Calculated properties

When BaSrIr2N2 (space group P-4m2) is calculated with r2SCAN meta-GGA, the size of the Sr NMR quadrupolar coupling CQ is 31.4 MHz, the highest ν_NQR(Sr) is 5.24 MHz, the electric field gradient Vzz at N is -4.67 ×10²¹ V/m², the asymmetry parameter η of the N EFG tensor is 0.04, the size of the N NMR quadrupolar coupling CQ is 2.31 MHz and the highest ν_NQR(N) is 1.75 MHz. When Sr3IrSb3 (space group C2/m) is calculated with r2SCAN+rVV10, the average Bader charge of Sr is 1.37 e, the average Bader charge of Ir is -1.31 e and the average Bader charge of Sb is -0.93 e.